DFT results

* BaPdAgGa (R3m): MACE-MPA-0 (machine-learned potential) C44 12.26 GPa, Poisson's ratio ν_H in the Hill approximation 0.328, speed of sound (longitudinal, polycrystalline) 3.059 km/s, transverse elastic wave velocity in the polycrystal 1.546 km/s, Debye characteristic temperature from elastic data 174.6 K
* ordered Cd0.25Hg0.25Zn0.5Se (P-42m): PET-OMAD-S (machine-learned potential) C44 29.15 GPa, Poisson's ratio ν_H in the Hill approximation 0.333, speed of sound (longitudinal, polycrystalline) 3.661 km/s, transverse elastic wave velocity in the polycrystal 1.832 km/s, Debye characteristic temperature from elastic data 208.5 K
* Cs2MgI4 (I4/mmm): PBEsol C44 2.39 GPa, highest Gamma-point phonon wavenumber of the calculated cell 189.8 cm⁻¹, Poisson's ratio ν_H in the Hill approximation 0.325
* Pt3Ag2Cu (P-3m1): EAM (force field) C44 41.13 GPa, Poisson's ratio ν_H in the Hill approximation 0.367, speed of sound (longitudinal, polycrystalline) 3.942 km/s, transverse elastic wave velocity in the polycrystal 1.808 km/s, Debye characteristic temperature from elastic data 248.3 K
* BaAsSi (P-6m2): PET-OMat-S (machine-learned potential) C44 29.95 GPa, Poisson's ratio ν_H in the Hill approximation 0.345
* RbScTe2 (P63/mmc): PET-MAD-S 1.6 (machine-learned potential) C44 20.95 GPa, Poisson's ratio ν_H in the Hill approximation 0.236, speed of sound (longitudinal, polycrystalline) 3.580 km/s, transverse elastic wave velocity in the polycrystal 2.103 km/s, Debye characteristic temperature from elastic data 213.8 K
* Mo2Rh3Ni (P-6m2): r²SCAN (remark: doubtful) C44 100.7 GPa, Poisson's ratio ν_H in the Hill approximation 0.321, speed of sound (longitudinal, polycrystalline) 5.927 km/s, transverse elastic wave velocity in the polycrystal 3.045 km/s, Debye characteristic temperature from elastic data 422.1 K
* BaSr2SnC (P4/mmm): MACE-MPA-0 (machine-learned potential) (remark: doubtful: it relaxed to a cell whose proportions differ from the given one's by over 8%) C44 12.93 GPa, Poisson's ratio ν_H in the Hill approximation 0.223, speed of sound (longitudinal, polycrystalline) 3.283 km/s, transverse elastic wave velocity in the polycrystal 1.960 km/s, Debye characteristic temperature from elastic data 200.2 K